First-principles data

a-InGaZnO4 cooled at a rate of 3 × 10¹² K/s, O atom (bonded to 1 In, 1 Ga and 1 Zn; 3.51 Å from the defect) at interstitial H (charge -1; as H on metal; nearest metals Zn at 1.6 Å, Zn at 1.8 Å, Ga at 3.0 Å, Zn at 3.4 Å and Zn at 3.4 Å) / HSE06 on r²SCAN geometries (remark: such values missed their lab check; a learned potential made the glass; usually not the lowest form at this charge; includes a lasting rearrangement of the glass) / ¹⁷O quadrupole coupling constant (C_Q) 3.59 MHz
amorphous InGaZnO_x (In/Ga/Zn molar ratio 3/1/1), O atom (bonded to 2 In and 1 Ga at 1.88 to 2.16 Å), defect-free, quenched sample 4 / LAK on r²SCAN geometries (remark: such values missed their lab check; a learned potential made the glass) / ¹⁷O quadrupole coupling constant (C_Q) -3.61 MHz
amorphous InGaZnO_x (In/Ga/Zn molar ratio 5/1/3), O atom (bonded to 3 In; 3.00 Å from the defect) (the lower in coupling of 2 such) at an O vacancy (charge 0; the missing O was bonded to 3 In and 1 Zn; nearest metals Zn at 1.6 Å, In at 2.0 Å, In at 2.2 Å, In at 2.4 Å and In at 3.6 Å) / HSE06 on r²SCAN geometries (remark: such values missed their lab check; a learned potential made the glass; it may ionize in a larger cell) / ¹⁷O quadrupole coupling constant (C_Q) 4.42 MHz
amorphous indium zinc oxide with an atomic In:Zn ratio of 1:3, O atom (bonded to 4 Zn at 1.86 to 2.08 Å), defect-free, quenched sample 1 / r²SCAN (remark: such values missed their lab check; a learned potential made the glass) / ¹⁷O quadrupole coupling constant (C_Q) 2.71 MHz / η (EFG) 0.84